compound  symmetry  theory  remark  formation energy referenced to the Cm phases of Ge2BiSbTe5 and Ge2InSbTe5 [meV per atom]
Ge4InBiSb2Te10  Pm  DFT-r2SCAN  doubtful: it includes the strain energy of another functional's geometry  2.568